DFT results

wurtzite ZnSe (P63mc), (10-10) surface, 10.3 Å film / GGA-PBEsol / ionisation energy 5.66 eV; vs experimental value: ZnSe (F-43m): ionisation energy = 6.7 eV (approximate)
RhCo2 (Immm) / GGA-PBE / volume 12.2 Å³ per atom
MnB2 (P6/mmm), C substituting for B, 1 in 16 / GGA-PBEsol / density of electronic states g(E) within roughly 0.4 eV on either side of the Fermi level 0.336 states/eV per atom / total spin moment ms of the cell 0.000 μB / maximum atom-resolved spin moment 2.218 μB
ordered Al0.75Ga0.25P0.75As0.25 (Cm, No. 8) / PBE+D3(BJ)+SOC (remark: doubtful: it includes the strain energy of another functional's geometry) / formation energy from the elements -0.50 eV/atom
GaAlN2 (R3m), (11-20) surface, 7.8 Å film / CHGNet 0.3.0 (machine-learned potential) / surface formation energy 1.33 J/m²
CoRh (R-3m, No. 166), (10-10) slab, 6.1 Å film / GGA-PBEsol / density of electronic states g(E) within roughly 0.2 eV on either side of the Fermi level 1.622 states/eV per atom / spin polarization near EF -32.67 % / maximum atom-resolved spin moment 1.996 μB
Mg2O3Zn (P-3m1, No. 164), (10-10) slab, 5.2 Å film / PBE+rVV10L / electron affinity χ 4.29 eV
ordered Ge0.5Si0.5O2 (P21212, No. 18), (010) slab, 4.7 Å film / HSE06 / calculated smallest valence-to-conduction band gap at the same k-point 5.487 eV